Q: What does DFT-r2SCAN give for tetragonal Ni₅Al₄Si₆ (I4/mmm, tetragonal)?
A: The net magnetic moment μ is 0.00 μB per atom.

Q: What does r2SCAN+U give for tetragonal Mg₂Ni₂MnF₁₀ (P4₂/mnm, tetragonal)?
A: The mass density is 3.98 g/cc.